Relaxed structures from a DFT study of W on Ti's site at the prismatic ⟨a⟩ edge dislocation in Ti (P63/mmc)

They can include metastable forms and reference structures, such as a clean host or a free molecule. Learned potentials proposed many of the starting structures, and made any amorphous part.

The defect in the dipole's cell (Ti647W), relaxed in PBEsol with the first 422 atoms held:
648
Lattice="39.0903 0 0 1.3669 30.2865 0 0 0 9.1859" pbc="T T T"
Ti 23.411 1.481 0.001
Ti 38.375 1.549 0.001
Ti 20.424 1.571 0.001
Ti 2.349 1.72 0.001
Ti 17.387 1.731 0.001
Ti 5.351 1.794 0.001
Ti 8.366 1.8 0.001
Ti 11.387 1.804 0.001
Ti 14.396 1.802 0.001
Ti 24.913 3.932 0.001
Ti 27.893 3.876 0.001
Ti 30.874 3.868 0.001
Ti 33.861 3.909 0.001
Ti 21.937 4.013 0.001
Ti 36.849 3.979 0.001
Ti 0.764 4.079 0.001
Ti 18.945 4.115 0.001
Ti 3.854 4.269 0.001
Ti 6.862 4.295 0.001
Ti 9.87 4.295 0.001
Ti 12.877 4.305 0.001
Ti 15.878 4.289 0.001
Ti 26.432 6.398 0.001
Ti 29.382 6.362 0.001
Ti 32.337 6.375 0.001
Ti 35.302 6.436 0.001
Ti 23.477 6.478 0.001
Ti 38.282 6.525 0.001
Ti 2.228 6.642 0.002
Ti 20.506 6.574 0.001
Ti 17.483 6.685 0.001
Ti 5.391 6.898 0.001
Ti 8.375 6.884 0.002
Ti 11.351 6.891 0.001
Ti 14.333 6.92 0.001
Ti 27.943 8.894 0.002
Ti 30.827 8.877 0.002
Ti 33.71 8.913 0.002
Ti 25.071 8.961 0.001
Ti 36.578 9 0.001
Ti 22.211 9.059 0.001
Ti 39.423 9.109 0.001
Ti 19.377 9.171 0.001
Ti 3.113 9.296 0.001
Ti 16.602 9.344 0.001
Ti 5.839 9.607 0.001
Ti 8.523 9.632 0
Ti 11.192 9.638 0.001
Ti 13.875 9.627 0
Ti 26.554 11.479 0.002
Ti 23.729 11.575 0.001
Ti 37.869 11.627 0.001
Ti 20.923 11.703 0.001
Ti 1.561 11.802 0.001
Ti 18.141 11.864 0.001
Ti 4.327 12.024 0.001
Ti 15.372 12.058 0
Ti 7.117 12.158 0
Ti 9.85 12.176 0
Ti 12.583 12.172 0
Ti 22.401 14.231 0.001
Ti 19.621 14.385 0.001
Ti 2.85 14.49 0
Ti 16.836 14.532 0
Ti 5.649 14.619 0
Ti 14.035 14.642 0
Ti 8.451 14.713 0
Ti 11.234 14.721 0
Ti 21.082 16.904 0.001
Ti 18.288 17.035 0.001
Ti 4.19 17.102 0
Ti 15.478 17.134 0
Ti 7.008 17.199 0
Ti 12.66 17.216 0
Ti 9.834 17.254 0
Ti 19.756 19.527 0.001
Ti 16.933 19.626 0.001
Ti 5.546 19.679 0
Ti 8.393 19.742 0
Ti 14.098 19.705 0
Ti 11.25 19.751 0
Ti 18.423 22.095 0.001
Ti 6.919 22.209 0
Ti 9.806 22.24 0
Ti 12.693 22.23 0
Ti 15.567 22.177 0
Ti 17.145 24.63 0.001
Ti 20.098 24.551 0.001
Ti 5.343 24.656 0.001
Ti 8.299 24.703 0.001
Ti 11.252 24.716 0.001
Ti 14.201 24.69 0
Ti 3.774 27.076 0.001
Ti 6.763 27.138 0.001
Ti 15.732 27.129 0.001
Ti 18.709 27.059 0.001
Ti 9.754 27.17 0.001
Ti 12.748 27.167 0.001
Ti 2.236 29.48 0.001
Ti 20.234 29.476 0.001
Ti 5.241 29.573 0.001
Ti 8.236 29.614 0.001
Ti 11.249 29.623 0.001
Ti 14.257 29.614 0.001
Ti 17.243 29.571 0.001
Ti 21.884 0.766 2.297
Ti 0.867 0.935 2.298
Ti 18.854 0.921 2.297
Ti 3.864 1.004 2.298
Ti 6.856 1.041 2.298
Ti 9.875 1.048 2.298
Ti 12.889 1.037 2.298
Ti 15.872 0.995 2.297
Ti 26.385 3.129 2.298
Ti 29.379 3.104 2.298
Ti 32.376 3.125 2.298
Ti 23.403 3.187 2.298
Ti 35.368 3.178 2.298
Ti 20.412 3.292 2.297
Ti 38.373 3.281 2.298
Ti 2.346 3.454 2.298
Ti 5.339 3.489 2.298
Ti 8.357 3.471 2.298
Ti 11.383 3.473 2.298
Ti 14.395 3.491 2.297
Ti 17.376 3.454 2.297
Ti 24.949 5.619 2.298
Ti 27.9 5.572 2.298
Ti 30.854 5.567 2.298
Ti 33.814 5.604 2.298
Ti 22 5.694 2.297
Ti 36.776 5.669 2.298
Ti 0.678 5.772 2.298
Ti 19.022 5.796 2.297
Ti 3.771 5.925 2.298
Ti 6.843 5.861 2.298
Ti 9.865 5.852 2.298
Ti 12.887 5.869 2.298
Ti 15.95 5.94 2.297
Ti 29.377 8.042 2.298
Ti 23.627 8.146 2.298
Ti 26.494 8.072 2.298
Ti 32.266 8.056 2.298
Ti 35.148 8.111 2.298
Ti 20.787 8.239 2.297
Ti 38.002 8.199 2.298
Ti 1.756 8.311 2.298
Ti 7.156 8.42 2.299
Ti 9.861 8.409 2.297
Ti 12.566 8.43 2.298
Ti 17.958 8.35 2.297
Ti 4.507 8.522 2.297
Ti 15.214 8.545 2.297
Ti 27.948 10.547 2.298
Ti 25.107 10.613 2.298
Ti 22.278 10.708 2.297
Ti 36.501 10.655 2.298
Ti 19.467 10.822 2.297
Ti 39.325 10.765 2.298
Ti 3.027 10.933 2.298
Ti 8.491 11.031 2.296
Ti 11.216 11.036 2.297
Ti 16.682 10.976 2.297
Ti 5.783 11.106 2.297
Ti 13.925 11.126 2.296
Ti 23.738 13.198 2.298
Ti 20.94 13.322 2.297
Ti 1.539 13.408 2.297
Ti 18.159 13.468 2.297
Ti 4.312 13.583 2.297
Ti 15.382 13.616 2.296
Ti 7.101 13.678 2.296
Ti 9.845 13.676 2.296
Ti 12.59 13.691 2.296
Ti 19.62 15.993 2.297
Ti 2.842 16.089 2.297
Ti 16.836 16.133 2.297
Ti 5.642 16.208 2.297
Ti 14.029 16.231 2.296
Ti 8.444 16.283 2.297
Ti 11.225 16.29 2.296
Ti 4.16 18.729 2.297
Ti 18.306 18.656 2.297
Ti 6.988 18.82 2.297
Ti 12.653 18.835 2.297
Ti 15.484 18.76 2.297
Ti 9.82 18.866 2.297
Ti 19.839 21.173 2.297
Ti 5.482 21.335 2.297
Ti 16.987 21.277 2.297
Ti 8.358 21.395 2.297
Ti 11.242 21.402 2.297
Ti 14.12 21.357 2.297
Ti 15.668 23.847 2.297
Ti 18.626 23.76 2.297
Ti 6.816 23.886 2.297
Ti 9.772 23.919 2.297
Ti 12.721 23.905 2.297
Ti 20.179 26.227 2.297
Ti 5.279 26.346 2.297
Ti 17.201 26.312 2.297
Ti 8.265 26.399 2.297
Ti 11.247 26.414 2.297
Ti 14.226 26.38 2.297
Ti 21.695 28.668 2.297
Ti 3.764 28.789 2.297
Ti 6.75 28.849 2.297
Ti 15.731 28.833 2.297
Ti 18.706 28.764 2.297
Ti 9.744 28.885 2.297
Ti 12.745 28.879 2.297
Ti 23.411 1.481 4.594
Ti 38.375 1.549 4.594
Ti 20.424 1.571 4.594
Ti 2.349 1.72 4.594
Ti 17.387 1.73 4.594
Ti 5.351 1.794 4.594
Ti 8.366 1.8 4.594
Ti 11.387 1.803 4.594
Ti 14.396 1.802 4.594
Ti 24.913 3.932 4.594
Ti 27.893 3.875 4.594
Ti 30.874 3.868 4.594
Ti 33.861 3.909 4.594
Ti 21.937 4.013 4.594
Ti 36.849 3.979 4.594
Ti 0.764 4.079 4.594
Ti 18.945 4.115 4.594
Ti 3.854 4.269 4.594
Ti 6.862 4.295 4.594
Ti 9.87 4.295 4.594
Ti 12.877 4.305 4.594
Ti 15.878 4.289 4.594
Ti 26.432 6.398 4.594
Ti 29.382 6.362 4.594
Ti 32.337 6.375 4.594
Ti 35.302 6.436 4.594
Ti 23.477 6.478 4.594
Ti 38.282 6.525 4.594
Ti 2.228 6.642 4.595
Ti 20.506 6.574 4.594
Ti 17.483 6.685 4.594
Ti 5.39 6.898 4.594
Ti 8.375 6.884 4.595
Ti 11.351 6.89 4.594
Ti 14.332 6.92 4.594
Ti 27.943 8.894 4.594
Ti 30.827 8.877 4.595
Ti 33.71 8.913 4.595
Ti 25.071 8.961 4.594
Ti 36.578 9 4.594
Ti 22.211 9.059 4.594
Ti 39.423 9.109 4.594
Ti 19.377 9.171 4.594
Ti 3.113 9.296 4.594
Ti 16.602 9.344 4.594
Ti 5.839 9.607 4.594
Ti 8.523 9.632 4.593
Ti 11.192 9.638 4.594
Ti 13.875 9.628 4.593
Ti 26.554 11.479 4.594
Ti 23.729 11.575 4.594
Ti 37.869 11.626 4.594
Ti 20.923 11.703 4.594
Ti 1.561 11.802 4.594
Ti 18.142 11.864 4.594
Ti 4.327 12.024 4.593
Ti 15.372 12.058 4.593
Ti 7.117 12.158 4.593
Ti 9.85 12.176 4.593
Ti 12.583 12.172 4.593
Ti 22.401 14.23 4.594
Ti 19.621 14.385 4.594
Ti 2.85 14.49 4.593
Ti 16.836 14.532 4.593
Ti 5.649 14.619 4.593
Ti 14.035 14.642 4.593
Ti 8.451 14.714 4.593
Ti 11.234 14.721 4.593
Ti 21.082 16.904 4.594
Ti 18.288 17.035 4.594
Ti 4.19 17.102 4.593
Ti 15.478 17.134 4.593
Ti 7.008 17.199 4.593
Ti 12.66 17.216 4.593
Ti 9.834 17.254 4.593
Ti 19.756 19.527 4.594
Ti 16.933 19.626 4.593
Ti 5.546 19.679 4.593
Ti 8.393 19.742 4.593
Ti 14.098 19.705 4.593
Ti 11.25 19.751 4.593
Ti 18.423 22.095 4.593
Ti 6.919 22.209 4.593
Ti 9.806 22.24 4.593
Ti 12.693 22.23 4.593
Ti 15.567 22.177 4.593
Ti 17.145 24.63 4.593
Ti 20.098 24.551 4.594
Ti 5.343 24.656 4.594
Ti 8.299 24.703 4.593
Ti 11.252 24.716 4.593
Ti 14.201 24.69 4.593
Ti 3.774 27.076 4.594
Ti 6.763 27.138 4.594
Ti 15.732 27.129 4.594
Ti 18.709 27.059 4.594
Ti 9.754 27.17 4.594
Ti 12.748 27.167 4.594
Ti 2.236 29.48 4.594
Ti 20.234 29.476 4.594
Ti 5.241 29.573 4.594
Ti 8.236 29.614 4.594
Ti 11.249 29.623 4.594
Ti 14.257 29.615 4.594
Ti 17.243 29.571 4.594
Ti 21.884 0.766 6.89
Ti 0.867 0.935 6.891
Ti 18.854 0.92 6.89
Ti 3.864 1.004 6.89
Ti 6.856 1.041 6.891
Ti 9.875 1.048 6.891
Ti 12.889 1.037 6.89
Ti 15.872 0.995 6.89
Ti 26.385 3.129 6.891
Ti 29.379 3.104 6.891
Ti 32.376 3.125 6.891
Ti 23.403 3.187 6.89
Ti 35.368 3.178 6.891
Ti 20.412 3.292 6.89
Ti 38.373 3.281 6.891
Ti 2.346 3.454 6.891
Ti 5.339 3.489 6.891
Ti 8.357 3.471 6.891
Ti 11.383 3.473 6.891
Ti 14.395 3.491 6.89
Ti 17.376 3.454 6.89
Ti 24.949 5.619 6.891
Ti 27.901 5.572 6.891
Ti 30.854 5.567 6.891
Ti 33.814 5.604 6.891
Ti 22 5.694 6.89
Ti 36.776 5.669 6.891
Ti 0.678 5.773 6.891
Ti 19.022 5.796 6.89
Ti 3.771 5.925 6.891
Ti 6.843 5.861 6.89
Ti 9.865 5.852 6.891
Ti 12.887 5.869 6.891
Ti 15.95 5.94 6.89
Ti 29.377 8.042 6.891
Ti 23.627 8.146 6.891
Ti 26.494 8.072 6.891
Ti 32.266 8.056 6.891
Ti 35.148 8.111 6.891
Ti 20.787 8.239 6.89
Ti 38.002 8.199 6.891
Ti 1.756 8.311 6.891
Ti 7.156 8.42 6.893
Ti 9.861 8.409 6.89
Ti 12.566 8.43 6.89
Ti 17.958 8.35 6.89
Ti 4.507 8.522 6.89
Ti 15.214 8.545 6.89
Ti 27.948 10.547 6.891
Ti 25.107 10.613 6.891
Ti 22.278 10.708 6.89
Ti 36.501 10.655 6.891
Ti 19.467 10.822 6.89
Ti 39.325 10.765 6.891
Ti 3.027 10.933 6.891
Ti 8.491 11.031 6.889
Ti 11.216 11.037 6.89
Ti 16.682 10.977 6.89
Ti 5.783 11.106 6.89
Ti 13.925 11.126 6.889
Ti 23.738 13.198 6.891
Ti 20.94 13.322 6.89
Ti 1.539 13.408 6.89
Ti 18.159 13.468 6.89
Ti 4.312 13.583 6.89
Ti 15.382 13.616 6.889
Ti 7.101 13.678 6.889
Ti 9.845 13.676 6.89
Ti 12.59 13.691 6.889
Ti 19.62 15.993 6.89
Ti 2.842 16.089 6.89
Ti 16.835 16.133 6.89
Ti 5.642 16.209 6.89
Ti 14.029 16.231 6.89
Ti 8.444 16.283 6.89
Ti 11.226 16.29 6.89
Ti 4.16 18.729 6.89
Ti 18.306 18.656 6.89
Ti 6.988 18.82 6.89
Ti 12.653 18.835 6.89
Ti 15.484 18.76 6.89
Ti 9.82 18.866 6.89
Ti 19.839 21.173 6.89
Ti 5.482 21.335 6.89
Ti 16.987 21.277 6.89
Ti 8.358 21.395 6.89
Ti 11.242 21.402 6.89
Ti 14.12 21.357 6.89
Ti 15.668 23.847 6.89
Ti 18.626 23.76 6.89
Ti 6.816 23.886 6.89
Ti 9.772 23.919 6.89
Ti 12.721 23.905 6.89
Ti 20.179 26.227 6.89
Ti 5.279 26.346 6.89
Ti 17.201 26.312 6.89
Ti 8.265 26.399 6.89
Ti 11.247 26.414 6.89
Ti 14.226 26.38 6.89
Ti 21.695 28.668 6.89
Ti 3.764 28.789 6.89
Ti 6.75 28.849 6.89
Ti 15.731 28.832 6.89
Ti 18.706 28.764 6.89
Ti 9.744 28.885 6.89
Ti 12.745 28.879 6.89
Ti 26.398 1.413 0.001
Ti 29.393 1.385 0.002
Ti 32.388 1.412 0.001
Ti 35.377 1.466 0.001
Ti 29.387 11.414 0.002
Ti 32.227 11.43 0.002
Ti 35.059 11.511 0.001
Ti 27.992 14.002 0.001
Ti 30.791 13.961 0.001
Ti 33.59 14.027 0.001
Ti 25.19 14.097 0.001
Ti 36.383 14.157 0.001
Ti 39.16 14.32 0.001
Ti 29.414 16.549 0.001
Ti 26.633 16.621 0.001
Ti 32.133 16.553 0.001
Ti 34.914 16.67 0.001
Ti 23.856 16.756 0.001
Ti 37.685 16.836 0.001
Ti 1.379 16.984 0.001
Ti 28.06 19.143 0.001
Ti 25.322 19.252 0.001
Ti 30.795 19.289 0.002
Ti 36.173 19.317 0.001
Ti 22.555 19.406 0.001
Ti 38.967 19.478 0.001
Ti 2.707 19.583 0
Ti 29.353 21.835 0.002
Ti 34.553 21.842 0.002
Ti 24.049 21.883 0.001
W 31.907 21.874 0.001
Ti 1.178 22.044 0.001
Ti 21.249 22 0.001
Ti 37.422 21.955 0.001
Ti 4.038 22.136 0.001
Ti 26.273 24.339 0.001
Ti 32.499 24.34 0.001
Ti 29.367 24.396 0.001
Ti 35.519 24.358 0.001
Ti 23.105 24.454 0.001
Ti 38.511 24.475 0.001
Ti 2.395 24.577 0.001
Ti 24.763 26.776 0.001
Ti 27.78 26.768 0.001
Ti 30.824 26.767 0.002
Ti 33.845 26.778 0.001
Ti 36.846 26.84 0.001
Ti 21.711 26.943 0.001
Ti 39.879 26.97 0.001
Ti 26.266 29.243 0.001
Ti 29.272 29.213 0.001
Ti 32.295 29.221 0.001
Ti 23.275 29.315 0.001
Ti 35.289 29.258 0.001
Ti 38.289 29.333 0.001
Ti 24.877 0.68 2.296
Ti 27.878 0.65 2.297
Ti 30.893 0.651 2.299
Ti 33.893 0.689 2.299
Ti 36.906 0.778 2.298
Ti 30.806 10.534 2.298
Ti 33.662 10.572 2.298
Ti 29.372 13.032 2.297
Ti 26.548 13.098 2.298
Ti 32.212 13.05 2.299
Ti 35.035 13.137 2.298
Ti 37.842 13.255 2.297
Ti 30.775 15.534 2.301
Ti 27.972 15.58 2.295
Ti 33.583 15.613 2.292
Ti 25.177 15.688 2.295
Ti 22.393 15.832 2.297
Ti 36.371 15.759 2.299
Ti 39.149 15.926 2.299
Ti 26.625 18.15 2.297
Ti 29.391 18.06 2.284
Ti 32.118 18.075 2.3
Ti 34.88 18.245 2.303
Ti 23.864 18.338 2.299
Ti 37.638 18.447 2.296
Ti 21.098 18.514 2.297
Ti 1.335 18.606 2.294
Ti 28.068 20.592 2.304
Ti 30.704 20.58 2.348
Ti 33.291 20.709 2.255
Ti 25.382 20.847 2.298
Ti 22.644 21.05 2.298
Ti 36.03 20.96 2.272
Ti 38.838 21.122 2.294
Ti 2.604 21.235 2.297
Ti 27.828 23.337 2.295
Ti 30.846 23.328 2.252
Ti 33.873 23.434 2.314
Ti 24.679 23.554 2.293
Ti 36.962 23.605 2.314
Ti 21.621 23.665 2.297
Ti 39.98 23.715 2.298
Ti 3.862 23.808 2.297
Ti 26.267 25.975 2.295
Ti 29.281 25.957 2.298
Ti 32.283 25.963 2.299
Ti 35.323 26.016 2.295
Ti 23.183 26.125 2.298
Ti 38.382 26.164 2.298
Ti 2.297 26.265 2.299
Ti 24.741 28.512 2.297
Ti 27.749 28.464 2.297
Ti 30.769 28.462 2.292
Ti 33.785 28.47 2.299
Ti 36.804 28.552 2.301
Ti 39.852 28.697 2.297
Ti 26.396 1.415 4.594
Ti 29.391 1.388 4.594
Ti 32.386 1.411 4.594
Ti 35.376 1.462 4.594
Ti 29.387 11.414 4.594
Ti 32.228 11.428 4.594
Ti 35.057 11.511 4.594
Ti 27.992 14.002 4.594
Ti 30.788 13.959 4.594
Ti 33.591 14.034 4.594
Ti 25.188 14.098 4.594
Ti 36.383 14.156 4.594
Ti 39.159 14.319 4.594
Ti 29.395 16.549 4.594
Ti 26.624 16.613 4.594
Ti 32.148 16.552 4.593
Ti 34.906 16.677 4.594
Ti 23.857 16.754 4.594
Ti 37.682 16.838 4.594
Ti 1.382 16.985 4.594
Ti 28.058 19.141 4.594
Ti 30.736 19.13 4.594
Ti 33.424 19.197 4.593
Ti 25.325 19.26 4.594
Ti 36.189 19.331 4.593
Ti 22.554 19.406 4.594
Ti 38.983 19.468 4.594
Ti 2.709 19.58 4.593
Ti 26.753 21.744 4.593
Ti 29.387 21.843 4.596
Ti 32.031 21.804 4.595
Ti 34.681 21.761 4.598
Ti 24.049 21.886 4.594
Ti 37.426 21.918 4.594
Ti 1.177 22.041 4.594
Ti 21.248 22.001 4.594
Ti 4.038 22.136 4.593
Ti 26.253 24.346 4.594
Ti 29.315 24.403 4.594
Ti 32.321 24.385 4.595
Ti 35.441 24.367 4.593
Ti 23.104 24.452 4.594
Ti 38.512 24.478 4.594
Ti 2.395 24.575 4.594
Ti 24.762 26.781 4.594
Ti 27.767 26.776 4.594
Ti 30.787 26.793 4.594
Ti 33.818 26.76 4.594
Ti 36.833 26.821 4.594
Ti 21.71 26.944 4.594
Ti 39.871 26.97 4.594
Ti 26.262 29.249 4.594
Ti 29.267 29.223 4.594
Ti 32.283 29.218 4.594
Ti 23.273 29.316 4.594
Ti 35.279 29.251 4.594
Ti 38.287 29.33 4.594
Ti 30.704 20.579 6.84
Ti 24.877 0.679 6.892
Ti 27.879 0.65 6.892
Ti 30.892 0.651 6.89
Ti 33.893 0.689 6.89
Ti 36.906 0.778 6.89
Ti 30.806 10.534 6.891
Ti 33.662 10.572 6.892
Ti 29.372 13.032 6.891
Ti 26.548 13.098 6.891
Ti 32.213 13.05 6.889
Ti 35.035 13.137 6.89
Ti 37.842 13.255 6.891
Ti 30.775 15.534 6.887
Ti 27.972 15.58 6.893
Ti 33.583 15.613 6.895
Ti 25.177 15.688 6.893
Ti 22.393 15.832 6.89
Ti 36.371 15.759 6.889
Ti 39.149 15.926 6.889
Ti 26.624 18.15 6.89
Ti 29.391 18.06 6.902
Ti 32.117 18.074 6.886
Ti 34.881 18.246 6.882
Ti 23.864 18.338 6.889
Ti 37.638 18.446 6.891
Ti 21.098 18.514 6.89
Ti 1.335 18.606 6.893
Ti 28.067 20.592 6.882
Ti 33.291 20.71 6.929
Ti 25.381 20.846 6.889
Ti 36.032 20.958 6.917
Ti 22.644 21.05 6.889
Ti 38.839 21.122 6.894
Ti 2.604 21.235 6.89
Ti 27.828 23.336 6.892
Ti 30.846 23.326 6.933
Ti 33.874 23.436 6.871
Ti 24.68 23.554 6.894
Ti 36.96 23.605 6.872
Ti 21.621 23.664 6.891
Ti 39.98 23.714 6.889
Ti 3.862 23.808 6.89
Ti 26.268 25.974 6.893
Ti 29.282 25.958 6.889
Ti 32.282 25.964 6.888
Ti 35.323 26.015 6.892
Ti 23.183 26.125 6.89
Ti 38.382 26.165 6.89
Ti 2.297 26.265 6.889
Ti 24.741 28.512 6.89
Ti 27.749 28.464 6.89
Ti 30.769 28.462 6.896
Ti 33.785 28.471 6.889
Ti 36.804 28.552 6.887
Ti 39.852 28.697 6.891
Ti 33.452 19.133 9.185
Ti 26.748 21.725 9.185
